According to r2SCAN on r2SCAN+rVV10 geometries, the reaction Si-O + CH3OH → Si-OCH3 + H-O of one molecule with one Si-O bond in carbon-doped oxide (SiCOH) with two CH3 for every three Si (amorphous Si27C18O45H54 model) (attack on the Si of an SiO4 unit at one 1.63 Å bond chosen for a low saddle point, leaving O shared by 2 Si with a bridging angle of 134°) (remark: not checked against measurements; the glass is a bond-switching model) has an E(pre-reaction complex) − E(empty glass) − E(free molecule) of -0.22 eV.

According to PBE0-D3(BJ) on r2SCAN+rVV10 geometries, the reaction Si-O + H2O → Si-OH + H-O of one molecule with one Si-O bond in amorphous SiO_x (x = 1.5) in a supercell of composition Si44O66 (at a typical Si–O–Si linkage of 156°, breaking bond 1.6 Å, target Si bonded to 4 O, leaving O to 2 Si) (remark: not checked against measurements; the glass is a bond-switching model) has an E(pre-reaction complex) − E(empty glass) − E(free molecule) of 0.12 eV.

At the rev-vdW-DF2 on r2SCAN+rVV10 geometries level, the reaction Si-N + HBr → Si-Br + H-N of one molecule with one Si-N bond in amorphous-phase Si2N2O (one representative 1.75 Å bond, attacked Si coordinated by 2 O and 2 N, leaving N by 3 Si at 131° and 132° to that bond) (remark: not checked against measurements; a learned potential made the glass) shows an E(pre-reaction complex) − E(empty glass) − E(free molecule) of 1.42 eV.

According to rev-vdW-DF2 on r2SCAN+rVV10 geometries, the reaction Si-O + H2O → Si-OH + H-O of one molecule with one Si-O bond in non-crystalline silicon oxycarbide containing 9 atom % C but no H (simulation cell Si42C10O64) (at a typical Si–O–Si linkage of 129°, breaking bond 1.61 Å, target Si bonded to 4 O, leaving O to 2 Si) (remark: not checked against measurements; the glass is a bond-switching model) has an E(pre-reaction complex) − E(empty glass) − E(free molecule) of -0.40 eV.

At the r2SCAN on r2SCAN+rVV10 geometries level, the reaction Si-H + H2 → Si-H + H2 of one molecule with one Si-H bond in non-crystalline SiC hydrogenated to 42 at.% H (cell formula Si40C44H60) (one representative bond, length 1.5 Å, reacting Si center with 1 H and 3 C neighbors, departing H with 1 Si) (remark: not checked against measurements; the glass is a bond-switching model) shows an E(pre-reaction complex) − E(empty glass) − E(free molecule) of 0.55 eV.

According to r2SCAN+rVV10, the reaction Si-H + HCl → Si-Cl + H2 of one molecule with one Si-H bond in hydrogenated amorphous silicon carbonitride (SiCN:H) with 39% H (modelled as Si36N22C28H54) (at one 1.49 Å bond picked for a low transition state, with the attacked Si bonded to 1 H, 1 N and 2 C, and the leaving H to 1 Si) (remark: not checked against measurements; the glass is a bond-switching model) has an E(pre-reaction complex) − E(empty glass) − E(free molecule) of -0.39 eV.

According to rev-vdW-DF2 on r2SCAN+rVV10 geometries, the reaction Si-O + NH3 → Si-NH2 + H-O of one molecule with one Si-O bond in fluorosilicate glass (SiOF) with 7% F (modelled as Si36F8O68) (at one 1.63 Å bond picked for a low transition state and for a low product, with the attacked Si bonded to 4 O, and the leaving O to 2 Si at an angle of 123° to the bond) (remark: not checked against measurements; the glass is a bond-switching model; other bonds change too) has an E(pre-reaction complex) − E(empty glass) − E(free molecule) of -0.44 eV.

According to rev-vdW-DF2 on r2SCAN+rVV10 geometries, the reaction Si-O + H2O → Si-OH + H-O of one molecule with one Si-O bond in P-doped amorphous SiO2 (PSG) with eight Si atoms for every P atom (simulation cell Si32P4O74) (at one 1.65 Å bond selected for low product energy, attacked Si coordinated by 4 O, leaving O by 1 P and 1 Si, Si–O–P angle 130°) (remark: not checked against measurements; the glass is a bond-switching model) has an E(pre-reaction complex) − E(empty glass) − E(free molecule) of -0.21 eV.

At the PBE0-D3(BJ) on r2SCAN+rVV10 geometries level, the reaction Si-O + H2O → Si-OH + H-O of one molecule with one Si-O bond in amorphous-phase Si4O5N2 (at a typical Si–O–Si linkage of 128°, breaking bond 1.62 Å, target Si bonded to 4 O, leaving O to 2 Si) (remark: not checked against measurements; a learned potential made the glass) shows an E(pre-reaction complex) − E(empty glass) − E(free molecule) of -0.41 eV.

At the rev-vdW-DF2 on r2SCAN+rVV10 geometries level, the reaction Si-O + HF → Si-F + H-O of one molecule with one Si-O bond in SiO2 (amorphous, Si:OH = 6:1, model formula Si36O75H6) (at a typical Si–O–Si linkage of 131°, breaking bond 1.62 Å, target Si bonded to 4 O, leaving O to 2 Si) (remark: not checked against measurements; the glass is a bond-switching model) shows an E(pre-reaction complex) − E(empty glass) − E(free molecule) of 0.32 eV.

According to r2SCAN on r2SCAN+rVV10 geometries, the reaction Na-O + H2O → Na-OH + H-O of one molecule with one Na-O bond in amorphous-phase Na2Si2O5 (one scissile bond of 2.48 Å picked for a low-energy TS, attacked Na centre bearing 4 O, departing O bearing 1 Si and 3 Na at 96°, 120° and 121° to the scissile bond) (remark: not checked against measurements; a learned potential made the glass; other bonds change too; the search is unsure in glasses with a metal; includes a lasting rearrangement of the glass) has an E(pre-reaction complex) − E(empty glass) − E(free molecule) of -1.07 eV.

According to r2SCAN+rVV10, the reaction Si-O + HF → Si-F + H-O of one molecule with one Si-O bond in borophosphosilicate glass with three B and two P to 14 Si (modelled as Si28B6P4O75) (at one 1.61 Å bond picked for a low product, with the attacked Si bonded to 4 O, and the leaving O to 1 B and 1 Si at an angle of 130° to the bond) (remark: not checked against measurements; the glass is a bond-switching model) has an E(pre-reaction complex) − E(empty glass) − E(free molecule) of -0.34 eV.

According to PBE0-D3(BJ) on r2SCAN+rVV10 geometries, the reaction Al-O + H2O → Al-OH + H-O of one molecule with one Al-O bond in amorphous-phase Zr2Al2O7 (at one typical 1.81 Å bond of the attacked AlO5 unit, leaving O shared by 1 Al and 2 Zr, its other bonds at 112° and 133° to this one) (remark: not checked against measurements; a learned potential made the glass; other bonds change too; the search is unsure in glasses with a metal) has an E(pre-reaction complex) − E(empty glass) − E(free molecule) of 0.72 eV.

At the PBE0-D3(BJ) on r2SCAN+rVV10 geometries level, the reaction Si-C + H2 → Si-H + H-C of one molecule with one Si-C bond in OSG (SiCOH) with a Si-CH2-Si to Si-O-Si ratio of 1:3 (Si32C16O48H32 cell) (single typical site: bond length 1.86 Å, Si under attack with 2 O and 2 C neighbors, departing C with 2 H and 2 Si neighbors and angles to the bond of 107°, 110° and 115°) (remark: not checked against measurements; the glass is a bond-switching model) shows an E(pre-reaction complex) − E(empty glass) − E(free molecule) of -0.07 eV.

According to r2SCAN+rVV10, the reaction Si-N + H2O → Si-OH + H-N of one molecule with one Si-N bond in silicon-rich hydrogenated amorphous silicon nitride (SiN:H) with 13% H (modelled as Si52N56H16) (at one 1.81 Å bond picked for a low product, with the attacked Si bonded to 1 H, 2 N and 1 Si, and the leaving N to 3 Si at angles of 107° and 133° to the bond) (remark: not checked against measurements; the glass is a bond-switching model; includes a lasting rearrangement of the glass) has an E(pre-reaction complex) − E(empty glass) − E(free molecule) of -0.41 eV.

According to rev-vdW-DF2 on r2SCAN+rVV10 geometries, the reaction Si-O + HF → Si-F + H-O of one molecule with one Si-O bond in amorphous-phase Zn2SiO4 (single site picked for low TS energy, d(Si–O) = 1.6 Å, attacked Si coordination 4 O, leaving O coordination 1 Si + 1 Zn, ∠Si–O–Zn = 109°) (remark: not checked against measurements; a learned potential made the glass; other bonds change too; the search is unsure in glasses with a metal; the molecule is no longer intact at the start) has an E(pre-reaction complex) − E(empty glass) − E(free molecule) of -0.89 eV.

At the PBE0-D3(BJ) on r2SCAN+rVV10 geometries level, the reaction Si-N + H2O → Si-OH + H-N of one molecule with one Si-N bond in Si40O40N18C10H14 model of amorphous SiOCN with 11 at.% hydrogen (one representative 1.76 Å bond, attacked Si coordinated by 2 O and 2 N, leaving N by 3 Si at 119° and 124° to that bond) (remark: not checked against measurements; the glass is a bond-switching model; includes a lasting rearrangement of the glass) shows an E(pre-reaction complex) − E(empty glass) − E(free molecule) of -0.56 eV.

According to rev-vdW-DF2 on r2SCAN+rVV10 geometries, the reaction La-O + NH3 → La-NH2 + H-O of one molecule with one La-O bond in amorphous-phase LaAlO3 (breaking one 2.28 Å bond, chosen for its low saddle-point energy, between an attacked La with 6 O ligands and a leaving O linking 3 La at 103° and 114° to the bond) (remark: not checked against measurements; a learned potential made the glass; other bonds change too; the search is unsure in glasses with a metal) has an E(pre-reaction complex) − E(empty glass) − E(free molecule) of -0.72 eV.

According to PBE0-D3(BJ) on r2SCAN+rVV10 geometries, the reaction Si-CH3 + H2O → Si-OH + CH4 of one molecule with one Si-CH3 bond in organosilicate glass (SiCOH) with one methyl group to three Si (modelled as Si30C10O55H30) (at one 1.83 Å bond picked as typical, with the attacked Si bonded to 3 O and 1 C, and the leaving C to 3 H and 1 Si at angles of 110°, 111° and 111° to the bond) (remark: not checked against measurements; the glass is a bond-switching model) has an E(pre-reaction complex) − E(empty glass) − E(free molecule) of -0.44 eV.

According to r2SCAN+rVV10, the reaction Si-CH3 + NH3 → Si-NH2 + CH4 of one molecule with one Si-CH3 bond in organosilicate glass (SiCOH) with one methyl group to each Si (modelled as Si22C22O33H66) (at one 1.84 Å bond picked for a low product, with the attacked Si bonded to 3 O and 1 C, and the leaving C to 3 H and 1 Si at angles of 110°, 112° and 112° to the bond) (remark: not checked against measurements; the glass is a bond-switching model) has an E(pre-reaction complex) − E(empty glass) − E(free molecule) of -0.33 eV.

According to r2SCAN on r2SCAN+rVV10 geometries, the reaction B-O + NH3 → B-NH2 + H-O of one molecule with one B-O bond in boron-doped amorphous silica (4 B per 15 Si, Si30B8O72 supercell) (attack on B in one BO3 unit, breaking a representative 1.36 Å bond to the O that bridges 1 B and 1 Si at 143°) (remark: not checked against measurements; the glass is a bond-switching model) has an E(pre-reaction complex) − E(empty glass) − E(free molecule) of -0.60 eV.

According to rev-vdW-DF2 on r2SCAN+rVV10 geometries, the reaction Hf-O + H2O → Hf-OH + H-O of one molecule with one Hf-O bond in amorphous-phase HfO2 (breaking one 2.08 Å bond, chosen for its low saddle-point energy, between an attacked Hf with 6 O ligands and a leaving O linking 3 Hf at 106° and 147° to the bond) (remark: not checked against measurements; a learned potential made the glass; other bonds change too; the search is unsure in glasses with a metal) has an E(pre-reaction complex) − E(empty glass) − E(free molecule) of -1.09 eV.

According to PBE0-D3(BJ) on r2SCAN+rVV10 geometries, the reaction La-O + H2O → La-OH + H-O of one molecule with one La-O bond in amorphous La2Si2O7 (at one 2.75 Å bond picked for a low transition state, with the attacked La bonded to 8 O, and the leaving O to 1 Si and 2 La at angles of 92° and 98° to the bond) (remark: not checked against measurements; a learned potential made the glass; other bonds change too; the search is unsure in glasses with a metal) has an E(pre-reaction complex) − E(empty glass) − E(free molecule) of -0.78 eV.

At the r2SCAN+rVV10 level, the reaction Al-O + H2 → Al-H + H-O of one molecule with one Al-O bond in amorphous-phase Al2O3 (local geometry of one site picked for low-energy transition and final states: 1.83 Å bond from the attacked Al (5 O ligands) to the leaving O (bound to 3 Al, angles to the bond 118° and 148°)) (remark: not checked against measurements; a learned potential made the glass; other bonds change too; the search is unsure in glasses with a metal; includes a lasting rearrangement of the glass) shows an E(pre-reaction complex) − E(empty glass) − E(free molecule) of 0.24 eV.

According to rev-vdW-DF2 on r2SCAN+rVV10 geometries, the reaction Si-N + NH3 → Si-NH2 + H-N of one molecule with one Si-N bond in amorphous-phase Hf2Si2O5N2 (one 1.78 Å Si-N bond singled out for a low TS, attacked Si center bearing 2 O and 2 N, outgoing N attached to 1 Si and 3 Hf with its other bonds 98°, 112° and 136° from the one that breaks) (remark: not checked against measurements; a learned potential made the glass; other bonds change too; the search is unsure in glasses with a metal) has an E(pre-reaction complex) − E(empty glass) − E(free molecule) of -0.40 eV.

According to r2SCAN on r2SCAN+rVV10 geometries, the reaction Si-N + NH3 → Si-NH2 + H-N of one molecule with one Si-N bond in amorphous SiBCN with 8% H (modelled as Si28B24N54C8H10) (at one 1.84 Å bond picked for a low transition state and for a low product, with the attacked Si bonded to 4 N, and the leaving N to 3 Si at angles of 108° and 129° to the bond) (remark: not checked against measurements; the glass is a bond-switching model; this glass's gap and easiest reactions may be those of defects) has an E(pre-reaction complex) − E(empty glass) − E(free molecule) of -1.14 eV.

According to r2SCAN+rVV10, the reaction Ti-O + HF → Ti-F + H-O of one molecule with one Ti-O bond in amorphous-phase TiO2 (breaking one 1.88 Å bond, chosen for its low saddle-point energy, between an attacked Ti with 6 O ligands and a leaving O linking 3 Ti at 94° and 131° to the bond) (remark: not checked against measurements; a learned potential made the glass; the search is unsure in glasses with a metal) has an E(pre-reaction complex) − E(empty glass) − E(free molecule) of -0.40 eV.

At the PBE0-D3(BJ) on r2SCAN+rVV10 geometries level, the reaction Si-C + HF → Si-F + H-C of one molecule with one Si-C bond in amorphous Si46N32C26H28 (SiCN:H, [H] = 21 at.%) (at one 1.96 Å Si–C bond selected for a low transition-state energy, attacked Si coordinated by 1 N and 3 C, leaving C by 4 Si at 85°, 110° and 132° to that bond) (remark: not checked against measurements; the glass is a bond-switching model; this glass's gap and easiest reactions may be those of defects) shows an E(pre-reaction complex) − E(empty glass) − E(free molecule) of -0.65 eV.

At the r2SCAN on r2SCAN+rVV10 geometries level, the reaction Mg-O + HF → Mg-F + H-O of one molecule with one Mg-O bond in amorphous-phase MgSiO3 (at one 3.05 Å bond picked as typical, with the attacked Mg bonded to 5 O, and the leaving O to 2 Si at angles of 77° and 149° to the bond) (remark: not checked against measurements; a learned potential made the glass; other bonds change too; the search is unsure in glasses with a metal; counted from a lower form of the glass) shows an E(pre-reaction complex) − E(empty glass) − E(free molecule) of -0.50 eV.

At the r2SCAN on r2SCAN+rVV10 geometries level, the reaction Si-H + HF → Si-F + H2 of one molecule with one Si-H bond in a-Si:H with C_H = 10 at.% (simulation cell: H12Si108) (cleaving one typical 1.5 Å bond, attacked Si center with r_Si–H = 1.50 Å and r_Si–Si = 2.35/2.36/2.36 Å, leaving H coordinated by 1 Si) (remark: not checked against measurements; a learned potential made the glass; some cells of the glass have a lower form) shows an E(pre-reaction complex) − E(empty glass) − E(free molecule) of -0.08 eV.

According to r2SCAN+rVV10, the reaction Si-O + H2O → Si-OH + H-O of one molecule with one Si-O bond in amorphous-phase Al2SiO5 (single site chosen for a low-energy product: bond length 1.61 Å, Si under attack bound to 4 O, departing O bound to 1 Si and 1 Al with a bond angle of 113°) (remark: not checked against measurements; a learned potential made the glass; other bonds change too; the search is unsure in glasses with a metal) has an E(pre-reaction complex) − E(empty glass) − E(free molecule) of -1.72 eV.